Calculated properties

When unstrained Co4Hf4Si7 (Co4Zr4Ge7 type, I4/mmm) is measured, a = 12.73, c = 5.02 Å. With PBEsol, we obtain for Co4Hf4Si7 in #139 (+1% [001] uniaxial strain) a length of lattice vector a of 12.72 angstrom, a cell length c of 5.038 angstrom, a ρ_calc of 9.348 g/cc, a mean NN distance of 2.449 angstrom, a minimum first-shell coordination distance d_min of Hf of 2.678 angstrom and a longest center-to-vertex distance in the Hf coordination polyhedron of 3.497 angstrom.
With PBEsol, we obtain for PdNi3Si4 in Pm a length of lattice vector a of 5.207 angstrom, a b-axis lattice constant of 3.393 angstrom, a cell length c of 5.671 angstrom, a ρ_calc of 6.543 g/cc, a mean NN distance of 2.298 angstrom and an angle between the a and c axes of the conventional cell of 90.29 degrees.
Calculations on KNa2Cl3 in #71 (+1% [100] uniaxial strain) with PBEsol yield a length of lattice vector a of 4.113 angstrom, a b-axis lattice constant of 5.892 angstrom, a cell length c of 12.28 angstrom, a ρ_calc of 2.136 g/cc, a mean NN distance of 2.821 angstrom and a minimum first-shell coordination distance d_min of K of 2.946 angstrom.
With PBE, we obtain for TaNbO5 in #25 (-3% [001] uniaxial strain) a length of lattice vector a of 3.869 angstrom, a b-axis lattice constant of 13.14 angstrom, a cell length c of 3.833 angstrom, a ρ_calc of 6.030 g/cc, a mean NN distance of 1.912 angstrom and a minimum first-shell coordination distance d_min of Ta of 1.906 angstrom.
Measurements on unstrained CaMoO4 (I41/a) find a = 5.23, c = 11.44 Å. Measurements on unstrained CaMoO4 (powellite, I41/a) find a density of 4.23 g/cm³ (specific gravity of mineral). Calculations on powellite (calcium molybdenum oxide) ((001) in-plane biaxial strain of -1.5%) with r2SCAN yield a length of lattice vector a of 5.148 angstrom, a cell length c of 11.52 angstrom, a ρ_calc of 4.353 g/cc, a mean NN distance of 1.881 angstrom, a minimum first-shell coordination distance d_min of O of 1.774 angstrom and a longest center-to-vertex distance in the O coordination polyhedron of 1.774 angstrom.
Calculations on KScHf2O6 in #38 with PBE yield a length of lattice vector a of 8.200 angstrom, a b-axis lattice constant of 5.704 angstrom, a cell length c of 5.986 angstrom, a ρ_calc of 6.370 g/cc, a mean NN distance of 2.095 angstrom and a minimum first-shell coordination distance d_min of K of 2.853 angstrom.
Calculations on NbWSe3Te in #156 with PBE+D3(BJ) yield a length of lattice vector a of 3.386 angstrom, a cell length c of 12.98 angstrom, a ρ_calc of 8.261 g/cc, a mean NN distance of 2.595 angstrom, a minimum first-shell coordination distance d_min of W of 2.554 angstrom and a longest center-to-vertex distance in the W coordination polyhedron of 2.557 angstrom.
Calculations on PtNiSi2 in #26 (-2% [010] uniaxial strain) with PBE yield a length of lattice vector a of 3.513 angstrom, a b-axis lattice constant of 5.738 angstrom, a cell length c of 5.425 angstrom, a ρ_calc of 9.414 g/cc, a mean NN distance of 2.329 angstrom and a minimum first-shell coordination distance d_min of Pt of 2.395 angstrom.
Measurements on BaO2 (I4/mmm) find a = 3.807, c = 6.83 Å and a density of 5.43 g/cm³ (tetragonal). With PBEsol, we obtain for tetragonal barium dioxide in #139 a length of lattice vector a of 3.773 angstrom, a ρ_calc of 5.849 g/cc and a mean NN distance of 1.864 angstrom.
Calculations on KLiAu2S2 in #38 ((001) in-plane biaxial strain of +0.8%) with PBE (remark: doubtful) yield a length of lattice vector a of 6.483 angstrom.
Experimentally, CdSnO3 (Pnma) has a = 7.8 Å (perovskite, monoclinic pseudocubic cell, 8 formula units, on the paper's own axes) and a density of 7.615 g/cm³ (perovskite type, X-ray cell volume). With r2SCAN, we obtain for CdSnO3 in Pnma a length of lattice vector a of 5.615 angstrom, a b-axis lattice constant of 7.922 angstrom, a cell length c of 5.491 angstrom, a ρ_calc of 7.591 g/cc, a mean NN distance of 2.106 angstrom and a minimum first-shell coordination distance d_min of Cd of 2.261 angstrom.
Calculations on In5GaPAs5 in #156 ((0001) in-plane biaxial strain of -1.5%) with PBEsol yield a length of lattice vector a of 4.169 angstrom, a cell length c of 20.96 angstrom, a ρ_calc of 5.523 g/cc, a mean NN distance of 2.552 angstrom, a minimum first-shell coordination distance d_min of P of 2.540 angstrom and a longest center-to-vertex distance in the P coordination polyhedron of 2.552 angstrom.